{"compound": "La8Si5As", "space_group": "I-4, #82", "system": "neutral boron interstitial, calculated in a cell of 28 atoms", "method": "optB88-vdW", "mean density of states in a window of roughly ±0.4 eV centred on EF [states/eV per atom]": 0.657}
{"compound": "Ta2NbRu", "space_group": "Fm-3m, #225", "system": "neutral niobium vacancy, calculated in a cell of 32 atoms", "method": "LDA", "mean density of states in a window of roughly ±0.4 eV centred on EF [states/eV per atom]": 0.672}
{"compound": "In4N2PAs", "space_group": "P3m1, #156", "system": "tellurium dopant on a phosphorus site, 1 of 4 replaced", "method": "r²SCAN+SOC", "mean density of states in a window of roughly ±0.4 eV centred on EF [states/eV per atom]": 0.087}
{"compound": "Hf3Ta4C7", "space_group": "P-1, #2", "system": "zirconium dopant on a hafnium site (site 2 of 2), 1 of 6 replaced", "method": "HSEsol", "mean density of states in a window of roughly ±0.4 eV centred on EF [states/eV per atom]": 0.225}
{"compound": "Ru5Co2", "space_group": "R-3m", "system": "Ni substituting for Ru (site 3 of 3), 5% Ni", "method": "GGA-PBEsol", "mean density of states in a window of roughly ±0.4 eV centred on EF [states/eV per atom]": 1.190, "spin polarisation of the electronic states near the Fermi level [%]": -16.71, "total magnetic moment per cell [μB]": 12, "highest spin moment of any atom [μB]": 1.587}
{"compound": "In5Ga3Te8", "space_group": "I4/mmm, #139", "system": "neutral tellurium-on-gallium antisite defect (site 1 of 2), calculated in a cell of 32 atoms", "method": "HISS", "mean density of states in a window of roughly ±0.4 eV centred on EF [states/eV per atom]": 0.323}
{"compound": "ScCu6O8", "space_group": "Fm-3m, #225", "system": "neutral scandium vacancy, calculated in a cell of 60 atoms", "method": "GGA-PBEsol", "mean density of states in a window of roughly ±0.4 eV centred on EF [states/eV per atom]": 0.500}
{"compound": "LaPd6Bi", "space_group": "P4/mmm, #123", "method": "r²SCAN", "mean density of states in a window of roughly ±0.4 eV centred on EF [states/eV per atom]": 0.353}
{"compound": "In4Sn4BiSb3", "space_group": "P3m1", "method": "r²SCAN", "mean density of states in a window of roughly ±0.4 eV centred on EF [states/eV per atom]": 0.383, "energy of mixing ΔE_mix (reference states: InSnSb and InSnBi, both in space group P3m1) [meV atom⁻¹]": 2.014}
{"compound": "MgHfPd2", "space_group": "P6_3/mmc, #194", "method": "HSE06", "mean density of states in a window of roughly ±0.4 eV centred on EF [states/eV per atom]": 0.492}
{"compound": "Pt3Cu2Al3", "space_group": "P4mm", "system": "neutral H interstitial, 32-atom cell", "method": "HSE06", "mean density of states in a window of roughly ±0.4 eV centred on EF [states/eV per atom]": 0.278}
{"compound": "TaRu3IrCo3", "space_group": "P-4m2, #115", "method": "GGA-PBEsol", "mean density of states in a window of roughly ±0.4 eV centred on EF [states/eV per atom]": 1.163}
{"compound": "Zr2Ta3C5", "space_group": "C2/m, #12", "method": "HSE06", "mean density of states in a window of roughly ±0.4 eV centred on EF [states/eV per atom]": 0.222}
{"compound": "Pd2CuSn", "space_group": "P4/mmm, #123", "system": "neutral copper vacancy, calculated in a cell of 32 atoms", "method": "HSE06", "mean density of states in a window of roughly ±0.4 eV centred on EF [states/eV per atom]": 0.276}
{"compound": "rocksalt thorium(IV) carbide", "space_group": "Fm-3m, #225", "method": "HSE06", "mean density of states in a window of roughly ±0.4 eV centred on EF [states/eV per atom]": 0.247}
{"compound": "Y3PdIn5", "space_group": "P31m, #157", "system": "neutral native indium interstitial, calculated in a cell of 27 atoms", "method": "N12", "remark": "doubtful: a label or description may not fit the structure that was computed", "mean density of states in a window of roughly ±0.4 eV centred on EF [states/eV per atom]": 0.433}